Simulation summary

Task: estimate the PBEsol result for NaTaS3 [C2/m] (at 2 GPa).
Answer: enthalpy relative to the R3m phase -148.9 meV per atom

Q: What does PBE give for ZnS [P63mc] (at 12 GPa, started as P63mc)?
A: The enthalpy relative to the R3m phase is 0.38 meV per atom.

Task: estimate the r2SCAN result for SrHfO3 [Amm2] (at 10 GPa) (remark: doubtful: it includes the strain energy of another functional's geometry).
Answer: enthalpy relative to the R3m phase -0.24 meV per atom

Task: estimate the r2SCAN+rVV10 result for WS2 (tungsten disulfide) [#205] (P = 3 GPa) (remark: doubtful: it includes the strain energy of another functional's geometry).
Answer: enthalpy relative to the R3m phase 679.8 meV per atom

Task: estimate the LDA result for ZnSiN2 [P21/c] (at 5 GPa).
Answer: enthalpy relative to the R3m phase -186.2 meV per atom